{"formula": "MoTe2 with Nb impurities at 10^18.5 cm⁻³, grown at 800 °C under conditions corresponding to 0.6 on a scale from anion-poor (0) to anion-rich (1)", "xc": "VASP (PBEsol with hybrid band edges)", "log₁₀(p/cm⁻³)": 18.11, "log₁₀ of the solubility C_sol in cm⁻³": 20.87, "supersaturation Δμ [eV]": -0.919}